Computed values

When orthorhombic Li$_{3}$Cu$_{3}$O$_{4}$ (Cmmm) is calculated with r2SCAN meta-GGA, the maximum magnetic moment on an individual atom is 0.48 μB, the magnetic polarization J is 0.00 T and the energy of the lowest non-ferromagnetic order relative to the ferromagnetic state is -60 meV per magnetic atom.

We ran r2SCAN meta-GGA on hexagonal ordered Cs$_{0.5}$K$_{0.5}$Bi$_{2}$ (P6$_{3}$mc) and found that its V/N is 38 Å3/atom.

When hexagonal YNiIr$_{4}$ (P6/mmm) is calculated with r2SCAN meta-GGA, the theoretical density is 15.47 g/cm3, the decomposition energy (negative if stable) is 64 meV atom⁻¹, the E$_{coh}$ per atom is 6.59 eV/atom and the total DOS at the Fermi energy is 0.84 per eV per atom.

We ran r2SCAN meta-GGA on tetragonal Pd$_{3}$Cd (I4/mmm) (spin-unpolarized) and found that its bulk modulus is 153 GPa.